{"formula": "FePtNi4", "sg": "C2/m", "xc": "MACE-MPA-0 (machine-learned potential)", "shear modulus (Hill average) [GPa]": 92.52, "Young's modulus (Hill average) [GPa]": 242.3, "Poisson's ratio (Hill average)": 0.309, "longitudinal speed of sound in a polycrystal [km/s]": 5.463, "transverse speed of sound in a polycrystal [km/s]": 2.870, "elastic Debye temperature [K]": 417.8}
{"formula": "Rb2AuCuSe2", "sg": "C2/m", "xc": "GGA-PBEsol", "shear modulus (Hill average) [GPa]": 6.87, "Young's modulus (Hill average) [GPa]": 18.16, "Poisson's ratio (Hill average)": 0.321, "longitudinal speed of sound in a polycrystal [km/s]": 2.310, "transverse speed of sound in a polycrystal [km/s]": 1.185}
{"formula": "AlNb2Mo", "sg": "Immm", "xc": "PET-OMat-S (machine-learned potential)", "shear modulus (Hill average) [GPa]": 60.39, "Young's modulus (Hill average) [GPa]": 161.0, "Poisson's ratio (Hill average)": 0.333, "longitudinal speed of sound in a polycrystal [km/s]": 5.678, "transverse speed of sound in a polycrystal [km/s]": 2.842, "elastic Debye temperature [K]": 368.1}
{"formula": "TiS2", "sg": "P42/nmc", "xc": "rVV10", "shear modulus (Hill average) [GPa]": 11.83, "Young's modulus (Hill average) [GPa]": 30.64, "elastic constant C11 [GPa]": 68.03, "elastic constant C12 [GPa]": 10.33, "elastic constant C13 [GPa]": 13.51}
{"formula": "In4GaYN6", "sg": "P3", "xc": "SevenNet-l3i5+D3(BJ) (machine-learned potential)", "shear modulus (Hill average) [GPa]": 47.32, "Young's modulus (Hill average) [GPa]": 127.0, "elastic constant C11 [GPa]": 202.7, "elastic constant C12 [GPa]": 114.6, "elastic constant C13 [GPa]": 93.67, "elastic constant C33 [GPa]": 198.2}
{"formula": "Li4PtO4", "sg": "I4/m", "xc": "GGA-PBEsol", "remark": "doubtful: the cell is unstable against strain in DFT", "shear modulus (Hill average) [GPa]": 18.36, "Young's modulus (Hill average) [GPa]": 48.63, "elastic constant C11 [GPa]": 48.22, "elastic constant C12 [GPa]": 33.55, "elastic constant C13 [GPa]": 63.21, "elastic constant C33 [GPa]": 136.0}
{"formula": "ZnHgSSe", "sg": "P2/m", "xc": "PET-OMAD-S (machine-learned potential)", "shear modulus (Hill average) [GPa]": 30.83, "Young's modulus (Hill average) [GPa]": 82.34, "Poisson's ratio (Hill average)": 0.336, "longitudinal speed of sound in a polycrystal [km/s]": 3.936, "transverse speed of sound in a polycrystal [km/s]": 1.958, "elastic Debye temperature [K]": 243.2}
{"formula": "Ir3Te2", "sg": "R32", "xc": "PET-OMat-S (machine-learned potential)", "shear modulus (Hill average) [GPa]": 39.05, "Young's modulus (Hill average) [GPa]": 107.4, "elastic constant C11 [GPa]": 231.4, "elastic constant C12 [GPa]": 147.8, "elastic constant C13 [GPa]": 83.11, "elastic constant C33 [GPa]": 215.3}
{"formula": "Ti3Ni4", "sg": "I4/mmm", "case": "constrained to the Ti3Pd4 lattice", "xc": "EAM (force field)", "shear modulus (Hill average) [GPa]": 20.68, "Young's modulus (Hill average) [GPa]": 56.44, "elastic constant C11 [GPa]": 74.72, "elastic constant C12 [GPa]": 63.98, "elastic constant C13 [GPa]": 65.80, "elastic constant C33 [GPa]": 90.73}
{"formula": "CsSnI2Br perovskite", "sg": "P4/mmm", "xc": "MACE-MPA-0 (machine-learned potential)", "shear modulus (Hill average) [GPa]": 8.26, "Young's modulus (Hill average) [GPa]": 21.52, "highest zone-centre vibration of the computed cell [cm⁻¹]": 51.10, "energy relative to the Pmmm structure [meV/atom]": -44.31, "Poisson's ratio (Hill average)": 0.302, "longitudinal speed of sound in a polycrystal [km/s]": 2.645}
{"formula": "Ba3La3LuO9", "sg": "R3", "xc": "SevenNet-l3i5 (machine-learned potential)", "shear modulus (Hill average) [GPa]": 35.22, "Young's modulus (Hill average) [GPa]": 93.40, "elastic constant C11 [GPa]": 143.9, "elastic constant C12 [GPa]": 71.52, "elastic constant C13 [GPa]": 49.51, "elastic constant C33 [GPa]": 175.9}
{"formula": "LiSr2RuO6", "sg": "I4/m", "xc": "GGA-PBEsol", "remark": "doubtful", "shear modulus (Hill average) [GPa]": 37.12, "Young's modulus (Hill average) [GPa]": 98.79, "elastic constant C11 [GPa]": 174.7, "elastic constant C12 [GPa]": 51.74, "elastic constant C13 [GPa]": 73.68, "elastic constant C33 [GPa]": 130.2}